Computed values

- In₂GaP₃ in P3m1, No. 156, (11-20) surface, 6.1 Å thick: PBE+D3 electron affinity 4.62 eV
- Ti₂AlC MAX phase: optB88-vdW calculated band gap 0.00 eV [experimental value: band gap = 0 eV (MAX phase, a metal, no gap)]
- Ga3Al3Sb3Bi2As in Cm: PET-MAD-S 1.6 (machine-learned potential) bulk modulus 50 GPa
- boron nitride (BN), ultrathin sheet: LDA electron affinity 1.49 eV
- TiNbAl₆ in Cmmm, No. 65, Mo atom occupying a Nb lattice site (Mo(Nb)), sublattice concentration 1/4: PBE density of states within about 0.4 eV of the Fermi level 0.314 states/eV per atom
- Pb₄CdSTe₄ in R3m, No. 160, (11-20) surface, 6.6 Å thick: HSE06 calculated band gap 0.77 eV
- TiCrO4 in Pmn21, (100) surface, 7.3 Å film: r²SCAN (remark: doubtful: it includes the strain energy of another functional's geometry) surface energy 1.28 J/m²
- 2H-tungsten disulfide: revPBE calculated band gap 1.03 eV [experimental value: band gap = 1.35 eV (2H, bulk)]